Calculated properties

DFT (PBEsol) predicts that Hg2SnSTeSe (Cmcm) has a formation energy of -0.20 eV/atom.
r2SCAN+D3(BJ) predicts that C6H14Cl4CoN2 (P21/c, monoclinic) has a formation energy of -0.39 eV/atom.
As measured, O4SeZn (phase not stated) has a formation enthalpy of -674 kJ/mol, or -1.16 eV/atom. DFT (PBEsol) gives O4SeZn (I41/a, tetragonal) (remark: doubtful: it relaxed to a cell whose proportions differ from the given one's by over 8%) a formation energy of -0.91 eV/atom.
LAK predicts that CoNiSi2Ti2 (R3m, rhombohedral) (remark: doubtful: it includes the strain energy of another functional's geometry) has a formation energy of -0.18 eV/atom.
hybrid DFT (HSE06) gives As3Ge2PZn2 (P1, triclinic) (P1 ordering) (remark: doubtful: it includes the strain energy of another functional's geometry) a formation energy of -0.20 eV/atom.
SevenNet-0 (machine-learned potential) gives Sc2GeTe4 (Fd-3m) a formation energy of -0.91 eV/atom.
HSE06+D3(BJ) predicts that C2N2Se3 (Pnma, orthorhombic) has a formation energy of 0.51 eV/atom.
MACE-MPA-0 (machine-learned potential) gives MnN3Sr3 (Cmcm, orthorhombic) a formation energy of -0.73 eV/atom.
hybrid DFT (HSE06) predicts that CsRbNiI5 (Imm2) has a formation energy of -1.06 eV/atom.
mBEEF predicts that AgCuLi3Y3Zn (P-6, hexagonal) (remark: doubtful: it includes the strain energy of another functional's geometry) has a formation energy of -0.22 eV/atom.
WC predicts that Mo5Pd (Cmmm) (remark: doubtful: it includes the strain energy of another functional's geometry) has a formation energy of 0.12 eV/atom.
DFT (r2SCAN) predicts that GaHfSc (P4/nmm, tetragonal) has a formation energy of -0.43 eV/atom.
DFT-LDA gives SeSnZn (P3m1, trigonal) a formation energy of -0.20 eV/atom.
DFT (PBEsol) gives chalcopyrite AgAlTe2 a formation energy of -0.30 eV/atom.
MACE-MPA-0 (machine-learned potential) gives CoFe8MnPd2 (I4mm, tetragonal) a formation energy of 0.03 eV/atom.
hybrid DFT (HSE06) gives ZrRhAs (P4/nmm) a formation energy of -0.62 eV/atom.
SevenNet-l3i5 (machine-learned potential) predicts that AlCs2H6Li (Fm-3m, cubic) has a formation energy of -0.18 eV/atom.
r2SCAN+SOC predicts that Be8HfSc3 (Fmmm, orthorhombic) has a formation energy of -0.09 eV/atom.
r2SCAN+rVV10 gives Ni5CuIn9 (P31m) a formation energy of -0.21 eV/atom.
SevenNet-0 (machine-learned potential) predicts that PdRuSi (P4/nmm, tetragonal) (remark: doubtful: it relaxed to a cell whose proportions differ from the given one's by over 8%) has a formation energy of -0.49 eV/atom.
hybrid DFT (HSE06) gives VRe7 (P4/mmm) a formation energy of 0.02 eV/atom.
SOGGA11 gives Ta3Ir2 (P4/mmm) a formation energy of -0.50 eV/atom.
PET-MAD-S 1.6 (machine-learned potential) gives CRu6Sc2 (Fm-3m, cubic) a formation energy of -0.22 eV/atom.
BEEF-vdW gives Mn3Sn (Pm-3n, cubic) (remark: not the ground state) a formation energy of 0.20 eV/atom.